Simulation summary

rev-vdW-DF2 run on NH3 adsorbed on Rh(111) precovered with 6.0 N per nm², 1.01 nm² cell (remark: the layer has a lower arrangement that the search missed) finished: shortest N–Rh bond length between adsorbate and surface = 2.14 Å, maximum N-H bond length within the adsorbate = 1.03 Å